Computed values

CaCdP2O7 (space group P-1) by r²SCAN+SOC → valence spin splitting 0.00 meV, valence spin splitting coefficient α 0.00 eV Å, conduction spin splitting 0.00 meV, conduction spin splitting coefficient α 0.00 eV Å
Mg2ScSe3 (space group C2/m) by DFT (r2SCAN) → mean Bader charge (Mg) 1.67 e, mean Bader charge (Sc) 1.54 e, mean Bader charge (Se) -1.63 e
Mn6O7F5 (space group P1) by r²SCAN+U → nearest neighbours (Mn–O) 1.79 Å, nearest neighbours (Mn–F) 1.93 Å
Ca4MgN (space group Cmcm) by r²SCAN+rVV10 → resistivity times mean free path along worst axis 55.4 ×10⁻¹⁶ Ω m², spin polarisation of current -31 %
Ba2CaC6O6N6 (space group R-3) by DFT (r2SCAN) → electron mass (in the ab plane) 3.2 m_e, electron mass (along c) 3.5 m_e
C8H24FeN2Se10Sn4 (space group I-4) by hybrid DFT (HSE06) → computed band gap 2.0 eV
Ca2CeHfN4 (space group P2/m) by DFT (r2SCAN) → formation energy -1.6 eV/atom
BaIn11Ga (space group C2/m) by DFT (r2SCAN) → shear modulus 7.5 GPa, Young's modulus 21.2 GPa, Poisson ratio 0.41, density 6.82 g/cm³, hydrostatic bulk modulus 37.3 GPa, universal anisotropy index 0.68
Rb3SbSe4 (space group I-43m) by r²SCAN+rVV10 → nearest neighbours (Sb–Se) 2.51 Å, nearest neighbours (Rb–Se) 3.36 Å
Ti3ZnC (space group Pm-3m) by DFT (r2SCAN) → absorption of a small sphere in water (400 to 700 nm) 13 μm²/μm³, absorption of a small sphere in water (700 to 1350 nm) 3.5 μm²/μm³
Zr5Sb3As (space group P63/mcm) by DFT (r2SCAN) → interband ε2 (3 eV) 12, interband ε2 (5 eV) 12
Rb2TiIBr5 (space group I4mm) by r²SCAN+rVV10 → shear modulus 8.4 GPa, Young's modulus 21.5 GPa, Poisson ratio 0.28, density 4.18 g/cm³, hydrostatic bulk modulus 16.4 GPa, universal anisotropy index 0.89